Relaxed structures from a DFT study of Cl on P's site in Ga3AlP4 (P-43m)

They can include metastable forms and reference structures, such as a clean host or a free molecule. Learned potentials proposed many of the starting structures, and made any amorphous part.

A periodic cell (Al6ClGa18P23), relaxed in HSE06:
48
Lattice="-5.4595 -5.4595 5.4595 -5.4595 5.4595 5.4595 -5.4595 0 -10.9189" pbc="T T T"
Ga -8.291 -0.134 -8.074
P -6.941 1.319 -6.753
P -9.6 4.123 -6.774
P -9.468 -1.596 -6.589
Al -5.381 -0.022 -5.577
Al -10.882 -0.075 -5.461
Ga -8.25 2.728 -5.399
Ga -7.892 -3.167 -5.044
Cl -10.506 -4.129 -4.123
P -6.697 -1.349 -4.133
P -9.577 1.334 -4.08
Ga -8.125 -0.022 -2.808
Ga -2.769 -0.018 -2.808
Ga -5.436 2.698 -2.755
Ga -10.851 2.781 -2.716
Ga -11.267 -2.522 -2.5
P -9.404 4.289 -1.606
P -9.467 -1.438 -1.448
P -12.18 1.336 -1.397
P -6.816 1.35 -1.391
P -4.043 -1.355 -1.341
Al -0.349 -0.175 -0.131
Al -10.815 -0.059 -0.08
Ga -8.207 2.805 -0.132
Ga -8.124 -2.783 -0.02
Al -5.463 -0.009 0.001
P -9.557 -4.108 1.293
P -12.19 -1.406 1.288
P -9.529 1.389 1.293
P -6.835 4.062 1.341
P -6.807 -1.385 1.366
P -4.109 1.31 1.423
Ga -13.36 0.373 2.323
Ga -8.179 0.01 2.685
Ga -5.483 2.711 2.745
Ga -10.828 2.772 2.738
Ga -5.441 -2.702 2.806
P -6.93 -4.089 4.017
P -9.546 -1.375 4.069
P -6.818 1.316 4.118
P -12.166 1.379 4.091
Ga -8.244 -2.767 5.479
Al -10.912 -0.047 5.458
Ga -8.236 2.638 5.478
P -6.945 -1.293 6.824
P -9.635 1.35 6.856
P -6.937 3.983 6.88
Ga -8.25 0.076 8.237

A periodic cell (Al6ClGa18P23, charge +1, net moment 1 μB), relaxed in HSE06:
48
Lattice="-5.4595 -5.4595 5.4595 -5.4595 5.4595 5.4595 -5.4595 0 -10.9189" pbc="T T T"
P -6.839 1.309 -6.812
Ga -7.962 -2.518 -5.706
Al -10.909 0.004 -5.468
Ga -8.202 2.705 -5.468
Al -5.432 -0.012 -5.45
Cl -9.562 -4.218 -4.194
P -6.796 -1.369 -4.078
P -9.547 1.332 -4.105
P -4.072 1.346 -4.094
P -12.273 4.083 -4.101
Ga -10.904 2.713 -2.763
Ga -8.176 0.001 -2.745
Ga -2.707 -0.017 -2.735
Ga -5.428 2.7 -2.724
Ga -11.24 -2.408 -2.42
P -4.085 -1.368 -1.377
P -12.252 1.322 -1.409
P -6.817 1.356 -1.374
P -9.572 4.057 -1.358
P -9.499 -1.359 -1.344
Ga -8.172 -2.764 0.017
Al -10.892 -0.004 -0.003
Al -5.457 -0.011 -0.02
Ga -8.163 2.711 0.008
P -12.24 -1.417 1.317
P -6.82 -1.368 1.347
P -4.105 1.356 1.344
P -9.538 1.354 1.361
P -6.806 4.091 1.353
Ga -5.467 -2.748 2.69
Ga -8.178 -0.007 2.722
Ga -2.74 -0.01 2.686
Ga -10.877 2.711 2.72
Ga -5.465 2.711 2.713
Ga -13.447 -0.236 2.891
P -6.802 -4.099 4.089
P -9.543 -1.368 4.082
P -4.126 -1.357 4.055
P -12.265 1.366 4.08
P -6.816 1.353 4.087
P -4.078 4.074 4.074
Ga -8.211 -2.766 5.433
Ga -8.181 2.724 5.432
Al -5.499 5.375 5.385
Al -10.901 -0.01 5.452
P -6.859 -1.351 6.767
P -9.554 1.376 6.799
Ga -8.217 0.001 8.156

A periodic cell (Al6ClGa18P23, charge -2), relaxed in HSE06 with forces of up to 0.13 eV/Å left:
48
Lattice="-5.4595 -5.4595 5.4595 -5.4595 5.4595 5.4595 -5.4595 0 -10.9189" pbc="T T T"
P -6.924 1.386 -6.793
Ga -7.955 -2.583 -5.688
Al -5.459 0.044 -5.511
Ga -8.268 2.786 -5.486
Al -10.93 -5.031 -5.079
P -6.79 -1.318 -4.12
P -9.552 1.348 -4.12
Ga -11.171 -3.108 -3.153
Ga -5.418 2.647 -2.803
Ga -10.896 2.752 -2.816
Ga -8.258 -0.084 -2.715
Ga -2.675 -0.013 -2.712
P -9.708 -1.551 -1.572
P -12.192 1.353 -1.479
P -6.79 -3.961 -1.36
P -4.085 -1.334 -1.369
P -6.853 1.335 -1.409
P -9.615 4.105 -1.403
P -15.164 -1.2 -1.208
Ga -8.248 -2.653 -0.081
Al -10.879 -0.099 -0.097
Al -5.497 0.012 -0.004
Ga -8.208 2.754 -0.031
Cl -14.146 1.011 1.037
P -9.469 -4.146 1.313
P -12.207 -1.463 1.28
P -9.57 1.318 1.326
P -6.867 -1.346 1.356
P -1.375 -1.284 1.376
P -4.129 1.391 1.391
P -6.812 4.083 1.373
Ga -5.522 -2.735 2.717
Ga -8.224 -0.003 2.739
Ga -10.887 2.76 2.691
Ga -2.787 -0.002 2.78
Ga -5.453 2.794 2.81
Ga -12.891 -0.687 3.409
P -6.835 -4.061 4.144
P -9.615 -1.373 4.065
P -4.183 -1.374 4.129
P -6.851 1.382 4.105
Al -10.992 0.004 5.4
Ga -8.242 -2.674 5.451
Al -5.543 0.01 5.516
Ga -8.192 2.764 5.486
P -9.603 1.393 6.816
P -6.969 -1.29 6.862
Ga -8.31 0.048 8.249

A periodic cell (Al6ClGa18P23, charge +2), relaxed in DD-RSH-CAM:
48
Lattice="-5.4595 -5.4595 5.4595 -5.4595 5.4595 5.4595 -5.4595 0 -10.9189" pbc="T T T"
P -6.828 1.306 -6.82
Ga -8.004 -2.556 -5.668
Ga -8.199 2.71 -5.47
Al -5.428 0.009 -5.433
Cl -9.606 -4.153 -4.153
P -6.806 -1.368 -4.078
P -9.545 1.348 -4.116
P -4.078 1.347 -4.077
P -12.273 4.094 -4.086
Ga -10.901 2.705 -2.765
Ga -8.182 0.018 -2.743
Ga -2.709 -0.028 -2.731
Ga -5.44 2.709 -2.723
Ga -11.119 -2.548 -2.553
P -6.803 -4.07 -1.37
P -14.994 -1.362 -1.37
P -9.51 -1.373 -1.363
P -4.086 -1.37 -1.37
P -12.261 1.316 -1.389
P -6.812 1.351 -1.37
P -9.588 4.074 -1.359
Ga -8.183 -2.755 0.029
Al -10.875 0.009 0.003
Al -5.458 -0.02 -0.017
Ga -8.166 2.712 -0.001
P -12.248 -1.391 1.31
P -6.814 -1.369 1.35
P -4.124 1.36 1.348
P -6.809 4.091 1.347
P -9.521 1.345 1.357
Ga -5.461 -2.756 2.685
Ga -8.173 -0.025 2.731
Ga -2.758 0.006 2.685
Ga -10.866 2.711 2.709
Ga -5.467 2.725 2.724
Ga -13.446 -0.211 2.906
P -6.813 -4.086 4.088
P -9.557 -1.367 4.091
P -4.134 -1.362 4.066
P -6.814 1.351 4.088
Ga -8.221 -2.758 5.442
Ga -8.173 2.725 5.435
Al -5.534 5.381 5.373
Al -10.909 -0.012 5.453
Al -5.455 0.015 5.45
P -6.841 -1.361 6.77
P -9.548 1.363 6.787
Ga -8.214 0.005 8.151

A periodic cell (Al6ClGa18P23, charge +1, net moment 1 μB), relaxed in DD-RSH-CAM:
48
Lattice="-5.4595 -5.4595 5.4595 -5.4595 5.4595 5.4595 -5.4595 0 -10.9189" pbc="T T T"
P -6.83 1.313 -6.829
Ga -7.96 -2.504 -5.715
Al -5.443 -0.01 -5.456
Ga -8.199 2.708 -5.483
Cl -9.611 -4.189 -4.171
P -6.793 -1.37 -4.078
P -9.548 1.337 -4.119
P -4.082 1.342 -4.103
Ga -8.18 0.001 -2.751
Ga -10.913 2.709 -2.771
Ga -2.711 -0.016 -2.744
Ga -5.435 2.707 -2.739
Ga -11.144 -2.508 -2.533
P -9.506 -1.372 -1.362
P -4.087 -1.364 -1.379
P -12.259 1.316 -1.403
P -6.814 1.354 -1.385
P -9.589 4.058 -1.361
Ga -8.177 -2.758 0.017
Al -10.888 -0.009 -0.015
Al -5.458 -0.008 -0.028
Ga -8.166 2.71 -0.007
P -12.25 -1.402 1.303
P -6.812 -1.365 1.34
P -9.537 1.345 1.343
P -4.112 1.354 1.339
P -6.809 4.095 1.339
Ga -5.469 -2.762 2.682
Ga -8.178 -0.011 2.714
Ga -2.747 -0.01 2.686
Ga -10.87 2.705 2.713
Ga -5.465 2.719 2.708
Ga -13.447 -0.243 2.903
P -4.141 -1.36 4.05
P -6.806 -4.102 4.093
P -9.551 -1.364 4.075
P -6.811 1.349 4.077
P -12.27 1.373 4.077
Ga -8.218 -2.762 5.428
Al -10.909 -0.009 5.44
Al -5.453 0.006 5.445
Ga -8.18 2.717 5.423
Al -5.507 5.384 5.391
P -6.848 -1.359 6.758
P -9.554 1.363 6.785
P -6.82 4.086 6.809
Ga -8.213 -0.005 8.148
P -9.544 -1.37 9.538

A periodic cell (Al6ClGa18P23), relaxed in DD-RSH-CAM:
48
Lattice="-5.4595 -5.4595 5.4595 -5.4595 5.4595 5.4595 -5.4595 0 -10.9189" pbc="T T T"
Ga -8.293 -0.139 -8.069
P -6.938 1.315 -6.753
P -9.602 4.13 -6.767
P -9.462 -1.602 -6.576
Al -5.375 -0.02 -5.583
Al -10.879 -0.078 -5.462
Ga -8.251 2.727 -5.398
Ga -7.903 -3.164 -5.042
Cl -10.507 -4.134 -4.127
P -6.693 -1.344 -4.146
P -9.582 1.331 -4.081
Ga -8.121 -0.023 -2.813
Ga -2.772 -0.018 -2.81
Ga -5.438 2.698 -2.753
Ga -10.849 2.785 -2.714
Ga -11.262 -2.525 -2.503
P -9.398 4.3 -1.613
P -9.464 -1.436 -1.447
P -12.18 1.339 -1.394
P -6.817 1.346 -1.385
P -4.045 -1.353 -1.338
Al -0.351 -0.173 -0.128
Al -10.818 -0.059 -0.083
Ga -8.211 2.809 -0.136
Ga -8.121 -2.784 -0.021
Al -5.462 -0.009 0.002
P -9.562 -4.107 1.29
P -12.191 -1.401 1.288
P -9.534 1.388 1.287
P -6.833 4.061 1.339
P -6.804 -1.383 1.365
P -4.109 1.305 1.424
Ga -13.369 0.377 2.323
Ga -8.18 0.012 2.683
Ga -5.48 2.712 2.748
Ga -10.833 2.772 2.736
Ga -5.437 -2.698 2.809
P -6.928 -4.091 4.017
P -9.546 -1.373 4.071
P -6.812 1.311 4.12
P -12.164 1.37 4.095
Ga -8.243 -2.769 5.481
Al -10.911 -0.051 5.46
Ga -8.237 2.634 5.477
P -6.941 -1.291 6.82
P -9.64 1.347 6.855
P -6.937 3.984 6.879
Ga -8.249 0.077 8.238

A periodic cell (Al6ClGa18P23, charge +1, net moment 1 μB), relaxed in DD-RSH-CAM with forces of up to 0.11 eV/Å left:
48
Lattice="-5.4595 -5.4595 5.4595 -5.4595 5.4595 5.4595 -5.4595 0 -10.9189" pbc="T T T"
P -6.833 1.307 -6.811
Ga -7.979 -2.53 -5.685
Ga -8.199 2.707 -5.47
Al -5.437 -0.012 -5.446
Cl -9.563 -4.203 -4.193
P -6.793 -1.368 -4.075
P -9.55 1.334 -4.108
P -4.077 1.344 -4.096
P -12.271 4.09 -4.098
Ga -10.908 2.712 -2.759
Ga -8.175 0.004 -2.744
Ga -2.707 -0.016 -2.733
Ga -5.432 2.705 -2.728
Ga -11.176 -2.485 -2.49
P -9.508 -1.364 -1.356
P -4.085 -1.365 -1.37
P -12.255 1.319 -1.398
P -6.812 1.355 -1.372
P -9.58 4.065 -1.355
Ga -8.177 -2.759 0.017
Al -10.889 -0.004 -0.004
Al -5.456 -0.009 -0.017
Ga -8.167 2.713 0.003
P -12.245 -1.404 1.314
P -6.817 -1.365 1.345
P -4.107 1.357 1.346
P -6.807 4.095 1.348
P -9.54 1.35 1.359
Ga -5.468 -2.752 2.691
Ga -8.178 -0.009 2.724
Ga -2.743 -0.01 2.694
Ga -10.876 2.711 2.725
Ga -5.466 2.717 2.715
Ga -13.464 -0.22 2.884
P -6.802 -4.099 4.098
P -9.549 -1.365 4.084
P -4.131 -1.36 4.061
P -12.268 1.367 4.084
P -6.812 1.352 4.087
Ga -8.211 -2.761 5.437
Al -10.905 -0.009 5.449
Al -5.45 0.006 5.45
Ga -8.176 2.724 5.435
Al -5.5 5.38 5.391
P -6.845 -1.353 6.768
P -9.556 1.371 6.795
Ga -8.212 0.001 8.154
P -9.538 -1.377 9.539

A periodic cell (Al6ClGa18P23, charge -2), relaxed in DD-RSH-CAM with forces of up to 0.12 eV/Å left:
48
Lattice="-5.4595 -5.4595 5.4595 -5.4595 5.4595 5.4595 -5.4595 0 -10.9189" pbc="T T T"
P -6.83 -1.276 -9.546
P -6.917 1.388 -6.789
Ga -7.961 -2.591 -5.678
Al -5.462 0.045 -5.506
Ga -8.273 2.789 -5.49
Al -10.924 -5.029 -5.078
P -6.789 -1.319 -4.118
P -9.55 1.342 -4.122
Ga -11.163 -3.111 -3.155
Ga -5.421 2.648 -2.805
Ga -10.895 2.752 -2.821
Ga -8.261 -0.09 -2.711
Ga -2.673 -0.016 -2.71
P -9.72 -1.557 -1.577
P -12.187 1.352 -1.473
P -6.793 -3.965 -1.358
P -4.089 -1.335 -1.365
P -6.853 1.332 -1.407
P -9.624 4.119 -1.408
P -15.172 -1.191 -1.202
Ga -8.256 -2.651 -0.082
Al -10.875 -0.1 -0.101
Al -5.497 0.013 -0.004
Ga -8.212 2.761 -0.038
Cl -14.146 1.004 1.047
P -9.471 -4.15 1.313
P -12.205 -1.457 1.271
P -9.568 1.315 1.317
P -6.866 -1.345 1.351
P -4.129 1.388 1.389
P -6.809 4.085 1.366
Ga -5.523 -2.737 2.716
Ga -8.224 -0.004 2.739
Ga -10.885 2.756 2.689
Ga -2.786 -0.004 2.786
Ga -5.45 2.797 2.81
Ga -12.898 -0.682 3.397
P -6.832 -4.066 4.148
P -9.623 -1.37 4.068
P -4.188 -1.377 4.136
P -6.847 1.379 4.104
Al -10.988 0.01 5.404
Ga -8.239 -2.673 5.452
Al -5.542 0.012 5.517
Ga -8.187 2.764 5.487
P -9.6 1.392 6.815
P -6.961 -1.287 6.865
Ga -8.308 0.048 8.254
